DFT results

Crystal & Symmetry & System & Functional & Theoretical band gap [eV] & measured \\
\hline
ordered W0.25Mo0.75S2 & P-6m2 & - & DFT (PBE) & 0.8 & - \\
Ge2SiN4 & Cc & - & HSE06+D3(BJ)-ATM & 4.1 & - \\
perovskite CdCsF3 & - & - & GW (G₀W₀@PBE) & 6.1 & - \\
cubic Y2O3 & - & - & mBJ & 6.0 & band gap 5.6 eV (approximate value) \\
SnHfPb2O6 & Pmm2 & - & HSE06@PBE & 3.5 & - \\
AlZnRe2Mo2 & Cm & +3.6% (100) biaxial strain & DFT (PBEsol) & 0.0 & - \\
GeSi3C3Sn & Pmm2 & +3% uniaxial strain parallel to [100] & DFT (PBE) & 0.0 & - \\
Ta3Nb3C4N2 & Pm & - & r2SCAN meta-GGA & 0.0 & - \\
Ge2Al2Te5 & P-3m1 & on the lattice of Ge2Ga2Te5 & rVV10 & 0.0 & - \\
cubic spinel In2CdO4 & - & +1.5% uniaxial strain parallel to [110] & PBE0@PBE & 2.9 & - \\
SnGe5N8 & Pm & +2.4% biaxial strain in the (001) plane & PBE0@PBE & 3.4 & - \\
WGeO4 & Pnna & -0.5% (010) biaxial strain & HSE06@PBE & 2.3 & - \\